Simulation summary

Calculations on the Ga$_\text{Pt}$ defect in Pt$_2$B (P6$_3$/mmc) (1-in-16 replacement) with PET-MAD-S 1.6 (machine-learned potential) yield a substitution energy of -0.17 eV.
Calculations on PtCuNb$_{16}$ (Cmmm) with DFT (r2SCAN) yield a calculated band gap of 0.00 eV.
Calculations on the (001) surface of Co2C (Pnnm) (5.7 Å film) with DFT (PBEsol) yield a magnetic moment of 0.39 μB per atom.
Calculations on a (001)-oriented surface of PtYbGe (Pnma) (t$_{film}$ = 14.9 Å) with hybrid DFT (HSE06) yield a work function of 2.91 eV.
With SevenNet-0 (machine-learned potential), we obtain for BiIr2O6 (P-31m) (remark: not the ground state) a volume of 12.9 Å³ per atom.
With DFT (PBEsol), we obtain for PtBa$_2$Si (Amm2) a density of states within about 0.2 eV of the Fermi level of 0.557 states/eV per atom.
Calculations on NaAsS$_2$ (C2/c) with PET-OMat-S (machine-learned potential) yield a formation energy of -0.60 eV per atom.
Calculations on the Ir$_\text{Nb}$ defect in a sheet of Nb$_2$PdTe$_6$ (1-in-6 replacement) with PET-OMAD-S (machine-learned potential) yield a substitution energy of 1.55 eV.